Relaxed structures from a DFT study of Hf on Al's site next to Mg on Al's site in LaAlO3 (R-3c)

They can include metastable forms, forms that only their symmetry keeps from distorting, and reference structures, such as a clean host or a free molecule. Many lattices were held, and may come from another functional. Learned potentials proposed many of the starting structures, and made any amorphous part.

A supercell with the defect (30 Al, 1 Hf, 32 La, 1 Mg and 96 O atoms), relaxed in r2SCAN:
160
Lattice="0 0 -13.1112 0 -12.3987 4.3704 -10.7376 6.1994 4.3704" pbc="T T T"
La 0.001 -3.195 -11.954
O -1.437 -0.616 -11.83
Al -2.723 -1.562 -10.89
La 0.001 -9.194 -9.867
O -1.333 -2.438 -9.909
O -4.043 2.221 -9.907
O -0.006 -4.757 -9.687
O -2.779 -0.159 -9.608
Al -2.705 1.532 -8.725
O -2.743 -6.046 -7.835
O -5.366 -1.417 -7.836
O -8.073 3.22 -7.823
La -8.046 -1.553 -7.65
La -2.737 -10.782 -7.6
O -4.062 -8.408 -7.583
O -1.429 -8.306 -7.561
La -5.359 -6.201 -7.643
La 0 -6.219 -7.633
O -1.357 -3.753 -7.574
O -6.72 -3.719 -7.573
La -2.693 -1.567 -7.628
O -9.41 0.897 -7.582
O -4.049 -3.74 -7.535
O -6.723 0.902 -7.544
O -4.047 0.933 -7.54
Al -2.689 -4.647 -6.556
Al -5.369 0 -6.555
Mg 0 -9.259 -6.533
Al 0 -0.006 -6.55
O -6.669 -5.524 -5.568
O -1.331 -5.536 -5.568
O -9.375 -0.86 -5.567
O -6.695 -0.921 -5.556
O -4.02 -0.912 -5.577
O -6.679 3.727 -5.573
O -1.397 -10.296 -5.524
La -2.657 -7.744 -5.467
O -4.002 -5.551 -5.524
La -5.366 -3.099 -5.466
La 0 -3.106 -5.485
O -1.321 -0.901 -5.521
La -8.043 1.551 -5.461
O -9.369 3.731 -5.517
La 0 -12.363 -5.363
O -5.383 -7.861 -5.311
O -8.074 -3.225 -5.298
O -2.674 -3.215 -5.297
O -5.374 1.415 -5.274
O -0.007 -7.822 -5.184
Al -5.363 -6.2 -4.37
Al 0 -6.187 -4.352
Al -2.691 -1.55 -4.376
Al -8.034 -1.53 -4.374
Al -10.737 3.091 -4.362
Al -5.367 3.098 -4.371
O -10.726 -4.411 -3.562
O -2.736 0.127 -3.491
O -7.982 0.154 -3.464
O -2.661 -9.18 -3.437
O -5.363 -4.54 -3.43
O -10.73 4.749 -3.417
La -5.358 -9.301 -3.275
La 0.001 -9.297 -3.28
La -2.689 -4.663 -3.283
La -5.376 -0.002 -3.271
La -8.045 4.634 -3.257
O -1.355 -11.542 -3.179
O -4.042 -6.877 -3.186
O -6.714 -6.849 -3.205
O -1.37 -6.799 -3.166
La -8 -4.589 -3.23
O -6.7 -2.228 -3.196
O -4.037 -2.206 -3.207
O -1.36 -2.198 -3.169
O -9.333 -2.083 -3.205
O -9.411 2.42 -3.182
O -6.719 2.483 -3.187
O -9.339 -6.847 -3.063
Al -2.686 -7.747 -2.182
Al -5.364 -3.101 -2.184
Al 0 -3.15 -2.202
Al -8.048 1.552 -2.185
Al -2.717 1.558 -2.219
Al -8.016 -7.763 -2.148
O -1.407 0.617 -1.316
O -4.009 -8.673 -1.173
O -1.322 -8.619 -1.186
O -9.314 -4.075 -1.168
O -1.341 -4.068 -1.203
O -6.668 -4.002 -1.151
O -4.004 -3.968 -1.183
O -9.373 0.637 -1.176
O -4.031 0.649 -1.174
O -6.701 0.675 -1.174
O -9.392 5.32 -1.165
La -2.69 -10.836 -1.106
La -5.359 -6.199 -1.097
La 0 -6.212 -1.095
La -2.764 -1.593 -1.124
La -8.079 -1.548 -1.099
La -5.372 3.101 -1.095
O -0.007 -10.957 -0.945
O -7.97 -6.359 -0.867
O -2.73 -6.331 -0.908
O -0.007 -1.833 -0.908
O -5.367 -1.662 -0.94
O -8.075 2.985 -0.928
Al -0.001 -9.295 -0.005
Al -8.032 -4.667 0.016
Al -2.685 -4.656 -0.004
Al -5.375 -0.001 0.002
Hf 0 -0.017 -0.009
O -5.361 -7.616 0.905
O -8.065 -2.98 0.932
O -2.652 -2.978 0.918
O -10.732 1.683 0.892
O -5.362 1.659 0.942
La -10.736 6.185 0.997
O -1.365 -9.94 1.147
La -2.693 -7.752 1.09
La -5.378 -3.101 1.096
La -8.05 1.534 1.086
O -4.05 -9.943 1.19
O -9.405 -5.322 1.177
O -6.714 -5.286 1.217
O -4.038 -5.276 1.181
O -1.349 -5.32 1.174
O -6.728 -0.652 1.163
O -4.06 -0.678 1.189
O -9.399 -0.624 1.226
O -9.403 4.022 1.185
Al -5.368 -6.199 2.186
Al 0 -6.195 2.183
Al -8.052 -1.547 2.188
Al -5.373 3.099 2.186
O -6.693 -7.132 3.18
O -4.018 -7.099 3.168
O -1.339 -7.075 3.19
O -4.025 -2.496 3.19
O -9.384 -2.444 3.207
O -6.696 -2.45 3.175
O -9.373 2.152 3.153
O -6.709 2.213 3.204
La -7.972 4.602 3.246
La -8.047 -4.636 3.266
La -2.692 -4.648 3.278
La -5.38 0.001 3.273
O -2.674 -9.423 3.441
O -5.373 -4.784 3.467
O -8.018 -0.132 3.463
Al -8.047 -7.749 4.365
Al -2.703 -7.729 4.366
Al -5.37 -3.101 4.37
Al -8.051 1.542 4.366
O -7.991 -6.073 5.251
O -10.732 -1.441 5.315
O -6.725 -8.428 5.547
O -9.406 -3.77 5.54
Al -8.019 -4.643 6.523
O -9.292 -5.613 7.452
